Computed values

We ran LAK on r2SCAN geometries on an O atom (bonded to 1 In, 1 Ga and 2 Zn; 3.42 Å from the defect) at interstitial H (charge -1; as H on metal; nearest metals Zn at 1.5 Å, Ga at 2.1 Å, In at 3.3 Å, Zn at 3.4 Å and Ga at 3.5 Å) in amorphous 1:2:1 indium-gallium-zinc oxide (remark: such values missed their lab check; a learned potential made the glass; usually not the lowest form at this charge; includes a lasting rearrangement of the glass) and found that its quadrupole coupling C_Q of ¹⁷O is 2.64 MHz.

When Zr on Si's site in diamond cubic Si (space group Fd-3m) (neutral, Zr relaxed off the site) is calculated with r2SCAN, the displacement of Zr from the lattice site is 0.89 Å.

We ran LAK ΔSCF on r2SCAN geometries on an In atom (neighbours O at 2.12, 2.13, 2.15, 2.18, 2.29 and 2.31 Å; nearest metal In at 3.11 Å; 2.67 Å from the defect) at interstitial H (charge +1; as a hydroxyl; nearest metals In at 2.6 Å, In at 2.7 Å, In at 2.8 Å, Ga at 3.0 Å and In at 3.2 Å) in amorphous 10:1:1 indium-gallium-zinc oxide (remark: not checked against measurements; a learned potential made the glass; without the cell's charged background, about 0.2 eV higher per unit of positive charge) and found that its core-level In 3d binding-energy shift (relative to its element's mean in the defect-free film) is -0.03 eV.

We ran PBE0-D3(BJ) on the gas-phase reaction CH3C(CH2)OH → CH2C(CH2)OH + H (remark: not checked against measurements) and found that its reaction enthalpy at 298 K is 361.3 kJ/mol and its reaction entropy at 298 K and 1 bar is 116 J/(mol K).

We ran harmonic transition-state theory on RPBE//rev-vdW-DF2 on the reaction (CH3)3CN* → CH3C(CH2)(CH3)N* + H* on Si-terminated TaSi2(10-12) (remark: the surface itself rearranges) and found that its log10 of the forward rate constant in s⁻¹ (200 °C) is -5.6, its log10 of the forward rate constant in s⁻¹ (300 °C) is -2.4, its log10 of the forward rate constant in s⁻¹ (400 °C) is -0.2 and its log10 of the backward rate constant in s⁻¹ (300 °C, per site at unit coverages) is -4.3.

We ran ωB97X-V on the TS for the gas-phase reaction of MoOF4 with cyclo[OSiH2OSiH2OSiH2OSiH2] to give MoO(OSiH2OSiH2OSiH2OSiH2F)F3 (singlet path; second reactant: a molecular model of a siloxane ring of four Si; surface modeled: silica) and found that its Si-F distance (forming bond) is 1.79 Å and its Si-F Mayer bond order (forming bond) is 0.64.

When the reaction [C6H6N]* + WCl5 → Cl* + [C6H6N]WCl4 at a full inhibitor layer of aniline (bound by aniline + OH* → C6H6N* + H2O; 4.5 per nm²) on amorphous Al2O3 surface with an OH density of 7.2 nm⁻² (1.11 nm² cell, gas at 10 Pa) is calculated with transition-state theory on HSE06-D3(BJ)//r2SCAN+rVV10 (remark: not checked against measurements; one patch of a glass that a learned potential made; the slab has a lower form; the top may be a constrained point on the way into the layer; with estimated vibrations), the log10 of the reverse rate constant in s⁻¹ (400 °C) is -8.7 and the log10 of the reaction probability per collision (400 °C) is -20.6.

We ran ωB97M-V//ωB97X-D3(BJ) on the gas-phase dissociation SnH3(vinyl) → SnH2(vinyl) + H (remark: not checked against measurements) and found that its bond dissociation energy at 0 K is 3.19 eV.

When the gas-phase DEA reaction SiHFCl2 + e⁻ → SiHFCl + Cl⁻ is calculated with PBE0-D3(BJ)//ωB97X-D3(BJ) (remark: not checked against measurements), the thermochemical threshold energy at 0 K is 1.24 eV.

We ran r2SCAN+rVV10 on antipolar orthorhombic (Pbca) ZrO2 with Y on 12.5% of the cation sites, Ce on 6.25% of the cation sites and compensating vacancies on 3.12% of the O sites (stress-free, one quasi-random Zr26Y4Ce2O62 cell) (remark: the antipolar phase is strongly distorted) and found that its effective coordination number of Y is 6.7, its mean bond length of Y is 2.293 Å, its effective coordination number of Zr is 6.6, its mean bond length of Zr is 2.147 Å, its effective coordination number of Ce is 7.2 and its mean bond length of Ce is 2.311 Å.

When an intermediate in the gas-phase ligand-exchange reaction TaF5 + Al(CH3)3 → Ta(CH3)F4 + Al(CH3)2F (singlet, with both the old and the new bonds) is calculated with PW6B95-D3(BJ)//ωB97X-D3(BJ) (remark: not checked against measurements), the enthalpy at 298 K relative to the separated reactants is -112.4 kJ/mol.

When an O atom (bonded to 3 Ga; 3.52 Å from the defect) at interstitial H (charge +1; as a hydroxyl; nearest metals Ga at 2.5 Å, Ga at 2.6 Å, In at 2.7 Å, Ga at 2.7 Å and In at 2.9 Å) in amorphous In-Ga mixed oxide with a molar In-to-Ga ratio of 1:2 is calculated with r2SCAN (remark: not checked against measurements; a learned potential made the glass; includes a lasting rearrangement of the glass; without the cell's charged background, about 0.2 eV higher per unit of positive charge; with the core hole its sign may differ), the initial-state O 1s binding-energy shift (relative to its element's mean in the defect-free film) is 0.45 eV and the initial-state O 1s binding-energy shift (relative to the same atom without the defect) is 0.18 eV.

When gaseous AlCl(NEt2) (name: chloro(diethylamido)aluminium) is calculated with ωB97X-D3(BJ), the Hirshfeld charge on the Al atom is 0.38 e, the Hirshfeld charge on the Cl atom is -0.24 e, the Hirshfeld charge on the diethylamido ligand is -0.14 e, the Hirshfeld spin population on the Al atom is 0.78, the Hirshfeld spin population on the Cl atom is 0.10 and the Hirshfeld spin population on the diethylamido ligand is 0.12.

When the reaction Ru(EtCp)2 → C14H17Ru* + H* (by C-H scission; Ru(EtCp)2 = bis(ethylcyclopentadienyl)ruthenium) at a full inhibitor layer of trimethoxy(propyl)silane (bound by Si(nPr)(OMe)3 → SiC6H15O3* + ½ H2; 1.9 per nm²), less one molecule per cell, on Ru(0001) (clean surface) (1.57 nm² cell) is calculated with rev-vdW-DF2//r2SCAN+rVV10 (remark: not checked against measurements), the transition-state energy (relative to the separated reactants) is -0.83 eV, the activation barrier (from the adsorbed state) is 0.01 eV, the shift of the transition-state energy by the inhibitor (inhibited less uninhibited surface, each at its best site) is 1.01 eV and the reaction energy (from the separated reactants to the adsorbed products) is -1.52 eV.

We ran HSE06 on Zn on Cd's site in zinc-blende CdS (space group F-43m) (with the pure elements as reservoirs) (remark: not checked against measurements) and found that its formation energy with Fermi level in mid gap is -0.31 eV, its most stable charge with Fermi level in mid gap is 0.00 e and its formation energy with Fermi level at valence band top (charge 0) is -0.31 eV.

We ran B2GP-PLYP-D3(BJ)//ωB97X-D3(BJ) on gaseous RuCl2(CO)2 (name: dicarbonyldichlororuthenium) (remark: not checked against measurements) and found that its vertical ionization energy is 9.53 eV, its vertical electron affinity is 2.18 eV, its adiabatic electron affinity is 3.32 eV and its anion vertical detachment energy is 4.85 eV.